{"formula": "Ga3P3Te4Se2", "sg": "P-1", "xc": "DFT-HSE06", "formation energy per atom [eV atom⁻¹]": 0.10}
{"formula": "Te5Se", "sg": "P1", "xc": "DFT (LDA)", "formation energy per atom [eV atom⁻¹]": 0.00}